Crystal	Space group	Case	Theory	Share of the heat-carrying phonons' scattering that is by four-phonon collisions at 300 K by the Boltzmann equation in r2SCAN, with one element's mass changed [%]	Free path beyond which half of the heat is carried at 300 K by the Boltzmann equation in r2SCAN, with one element's mass changed [nm]	Lattice thermal conductivity along a at 300 K by the Boltzmann equation in r2SCAN, with one element's mass changed [W/(m K)]	Lattice thermal conductivity along b at 300 K by the Boltzmann equation in r2SCAN, with one element's mass changed [W/(m K)]	Lattice thermal conductivity along c at 300 K by the Boltzmann equation in r2SCAN, with one element's mass changed [W/(m K)]	Mean lattice thermal conductivity in grains of 20 nm at 300 K by the Boltzmann equation in r2SCAN, with one element's mass changed [W/(m K)]
Cd$_{2}$MgTe$_{3}$	#9	temperature: 300, grain: 20, mass of: Mg, mass: 112.4	Boltzmann equation in r2SCAN+rVV10, with Mg's mass set to 112.4	29.1	133.2	4.47	4.27	4.55	1.24